DFT results

Within r²SCAN, an In atom (bonded to 6 O; to 5 O without the defect; 3.84 Å from the defect) at an O vacancy holding two H (charge 0; as two H on metals; the missing O was bonded to 2 In and 1 Ga; nearest metals Ga at 1.8 Å, In at 2.3 Å, Zn at 2.8 Å, In at 2.9 Å and Zn at 3.5 Å) in amorphous InGaZnO4 (cooled at 270 K/ps) (remark: not checked against measurements; a learned potential made the glass; includes a lasting rearrangement of the glass; with the core hole its sign may differ) is found to have an initial-state contribution to the In 1s binding energy shift from the average over In atoms in the defect-free film of 0.23 eV and an initial-state In 1s core-level shift (CLS) from the same atom's binding energy in the pristine structure of -0.04 eV. Within r2SCAN-D4//ωB97X-D3(BJ), the gas-phase dissociation SiMe(NMe2)2 → SiMe(NMe2) + NMe2 (remark: not checked against measurements) is found to have a bond strength (BDE, 0 K) of 2.26 eV. An interstitial Ge atom (Ge_i) in α-aluminum(III) oxide [R-3c, rhombohedral] (in the energetically most favorable arrangement on its migration route) was studied in HSE (remark: not checked against measurements), where its minimum principal component of the elastic dipole tensor for q = 0 (positive = expansive) equals 46.2 eV, its middle principal value of the elastic dipole tensor P_ij at q = 0 (positive = expands the crystal) equals 46.2 eV and its P_1 in the 0 charge state (elastic dipole principal values ordered P_1 ≥ P_2 ≥ P_3, positive for dilatation of the crystal) equals 54.5 eV. Within r²SCAN, an extra Ru atom in amorphous Al3O3N (mean over cells' lowest sites) (remark: not checked against measurements; a learned potential made the glass) is found to have an E(3+/4+) - E_VBM of 0.07 eV, an E(2+/3+) - E_VBM of 0.81 eV, an E(+/2+) - E_VBM of 1.68 eV, an E(0/+) - E_VBM of 2.39 eV and an E(-/0) - E_VBM of 3.07 eV. The reaction SiH2* → Si* + H2(g) (elimination from an adsorbed fragment; the group's H leaves with one of its own H atoms) bridging the two atoms of one dimer (Si and Si) on otherwise H-saturated Si(001)(2×1) (A = 2.36 nm² per surface cell) was studied in rev-vdW-DF2//r2SCAN+rVV10 (remark: not checked against measurements; a higher saddle may lie on the way), where its activation barrier equals 1.80 eV and its reverse barrier from an intermediate equals 1.20 eV. the gas-phase dissociation CF3C≡CH → CF3CC + H (parent molecule: 3,3,3-trifluoropropyne) was studied in r2SCAN-D4//ωB97X-D3(BJ) (remark: not checked against measurements), where its bond strength (BDE, 0 K) equals 5.61 eV. Within r2SCAN ΔSCF, an O atom (neighbours Zn at 1.96 Å (which has 4 O), Zn at 1.98 Å (4 O), In at 2.17 Å (5 O), In at 2.35 Å (6 O); 2.43 Å from the defect) at interstitial H (charge -1; as H on metal; nearest metals Zn at 1.6 Å, In at 1.9 Å, Zn at 2.4 Å, Zn at 2.7 Å and In at 2.8 Å) in non-crystalline In-Zn oxide of metal composition In:Zn = 1:1 (remark: not checked against measurements; a learned potential made the glass; usually not the lowest form at this charge; without the cell's charged background, about 0.2 eV higher per unit of positive charge) is found to have an oxygen 1s core-level binding energy minus its mean value in the film without defects of -0.13 eV. An interstitial H atom (H_i) in gallium monophosphide (charge -1, atom: Ga with 1 H at 1.73 Å and 4 P at 2.35 to 2.68 Å, 1.7 Å from the defect) was studied in PBEsol ΔSCF on r2SCAN geometries (remark: such values missed their lab check, which had only other elements), where its Ga 2p core-electron binding energy shift (ΔCEBE) relative to the pristine lattice equals -0.74 eV.